Computed values

ωB97M-V/C-PCM//B3LYP-D4 predicts that the aqueous-phase oxidation of SiHF-Si at its Si-Si bond (edge site, H-passivated Si10 cluster, (100) model) by H2O2 with HCl (microsolvated by 3 additional waters, 1 M etchant with its components preassociated, oxidation in a single step) (remark: this method missed its lab check; the change with temperature is unreliable) has a log10 k (Eyring, per bond, k in s⁻¹, 80 °C, 1 M preassociated etchant) of -2.8.

r²SCAN-D4/SMD//B3LYP-D4 gives Zr-N cleavage by aqueous OH⁻ etchant on surface-oxidized Zr nitride (surface cluster model Zr(OH)3-NHZr(OH)3) (3 additional explicit water molecules, 1 M etchant, hydrolysis) (remark: this method missed its lab check; the change with temperature is unreliable; the metal has fewer neighbors than in many solids, so may react far more easily than its film; the metal may hold too few waters; ωB97M-V's barriers on metals are below measured ones; forms with a further bridge, which can be much lower, were left out) a log10 of the per-bond transition state theory rate in s⁻¹ at 80 °C in 1 M etchant of 5.3.